{"formula": "hydroxylated h-La2O3(0001) with 10.0 OH nm⁻²", "case": "Br atom (bonded to 2 La of the surface; accepting 2 H bonds from O) of reacted HBr (split into Br (on La) and H (on O)), adsorbed at a surface density of 0.83 × 10¹⁴ per cm²", "xc": "r²SCAN ΔSCF on r²SCAN+rVV10 geometries", "remark": "not checked against measurements; one of several forms of this termination; the surface is metastable, as it has a lower form; other products may be lower; a little less sure, as it converged slowly", "core-level Br 3d5/2 binding-energy shift (relative to Br bonded to H in gaseous HBr) [eV]": -5.22, "final-state (screening) part of the Br 3d5/2 shift (relative to Br bonded to H in gaseous HBr) [eV]": -2.29}
{"formula": "clean α-Al2O3(0001)", "case": "Br atom (bonded to Ti) of intact adsorbed TiBr4, adsorbed at a surface density of 0.73 × 10¹⁴ per cm²", "xc": "r²SCAN ΔSCF on r²SCAN+rVV10 geometries", "remark": "not checked against measurements; partly dissociated, with a bond stretched by over 18%", "core-level Br 3d5/2 binding-energy shift (relative to Br bonded to Ti in gaseous TiBr4) [eV]": -2.42, "initial-state part of the Br 3d5/2 shift (relative to Br bonded to Ti in gaseous TiBr4) [eV]": -1.20, "final-state (screening) part of the Br 3d5/2 shift (relative to Br bonded to Ti in gaseous TiBr4) [eV]": -1.22}
{"formula": "adsorbate-free (111) surface of CoSi2 with Si/Co/Si as its top three atomic layers", "case": "Br atom (in Br3Ti; bonded to Ti, and to Si of the surface; one of 2 alike) of reacted TiBr4 (split into Br3Ti (on Co and Si) and Br (on Co and Si)), adsorbed at a surface density of 0.91 × 10¹⁴ per cm²", "xc": "r²SCAN ΔSCF on r²SCAN+rVV10 geometries", "remark": "not checked against measurements; other products may be lower", "core-level Br 3d5/2 binding-energy shift (relative to Br bonded to Ti in gaseous TiBr4, after adding the adsorbate-free surface's work function) [eV]": -1.95, "initial-state part of the Br 3d5/2 shift (relative to Br bonded to Ti in gaseous TiBr4, after adding the adsorbate-free surface's work function) [eV]": 0.44, "final-state (screening) part of the Br 3d5/2 shift (relative to Br bonded to Ti in gaseous TiBr4, after adding the adsorbate-free surface's work function) [eV]": -2.39}
{"formula": "(2×2) adatom and rest-atom reconstruction of bare Si(111)", "case": "Br atom (bonded to Si of the surface) of reacted HBr (split into Br (on Si) and H (on Si)), adsorbed at a surface density of 0.65 × 10¹⁴ per cm²", "xc": "PBEsol ΔSCF on r²SCAN+rVV10 geometries", "remark": "not checked against measurements; the real surface's full reconstruction is left out; other products may be lower", "core-level Br 3d5/2 binding-energy shift (relative to Br bonded to H in gaseous HBr) [eV]": -3.47}
{"formula": "clean Mo(110) surface", "case": "Br atom (bonded to 3 Mo of the surface; one of 3 alike) of reacted SiBr4 (split into BrSi (on Mo) and 3 × Br (on Mo)), adsorbed at a surface density of 0.89 × 10¹⁴ per cm²", "xc": "r²SCAN ΔSCF on r²SCAN+rVV10 geometries", "remark": "not checked against measurements; other products may be lower", "core-level Br 3d5/2 binding-energy shift (relative to Br bonded to Si in gaseous SiBr4, after adding the adsorbate-free surface's work function) [eV]": -2.26, "initial-state part of the Br 3d5/2 shift (relative to Br bonded to Si in gaseous SiBr4, after adding the adsorbate-free surface's work function) [eV]": 0.58, "final-state (screening) part of the Br 3d5/2 shift (relative to Br bonded to Si in gaseous SiBr4, after adding the adsorbate-free surface's work function) [eV]": -2.84}
{"formula": "bare Ge(100) p(2×2) surface with tilted dimers", "case": "Br atom (bonded to Ge of the surface; one of 2 alike) of reacted Br2 (split into 2 × Br (on Ge)), adsorbed at a surface density of 0.78 × 10¹⁴ per cm²", "xc": "HSE06 ΔSCF on r²SCAN+rVV10 geometries", "remark": "not checked against measurements; other products may be lower", "core-level Br 3d5/2 binding-energy shift (relative to Br bonded to Br in gaseous Br2) [eV]": -4.11}
{"formula": "bare Co(0001)", "case": "Br atom (in BrSi; bonded to Si) of reacted SiBr4 (split into BrSi (on Co) and 3 × Br (on Co)), coverage 1.19 per nm²", "xc": "r²SCAN ΔSCF on r²SCAN+rVV10 geometries", "remark": "not checked against measurements; other products may be lower", "core-level Br 3d5/2 binding-energy shift (relative to Br bonded to Si in gaseous SiBr4, after adding the adsorbate-free surface's work function) [eV]": -2.20, "initial-state part of the Br 3d5/2 shift (relative to Br bonded to Si in gaseous SiBr4, after adding the adsorbate-free surface's work function) [eV]": 0.17, "final-state (screening) part of the Br 3d5/2 shift (relative to Br bonded to Si in gaseous SiBr4, after adding the adsorbate-free surface's work function) [eV]": -2.37}
{"formula": "hydroxylated m-ZrO2(-111) slab with 4.5 bridge-bonded OH per nm² of surface", "case": "Br atom (in Br3Zr; bonded to Zr) of the adsorbed product of the step O-H* + ZrBr4 → O-ZrBr3* + HBr, adsorbed at a surface density of 0.75 × 10¹⁴ per cm²", "xc": "PBEsol ΔSCF on r²SCAN+rVV10 geometries", "remark": "not checked against measurements; the product may have lower forms", "core-level Br 3d5/2 binding-energy shift (relative to Br bonded to Zr in gaseous ZrBr4) [eV]": -2.66}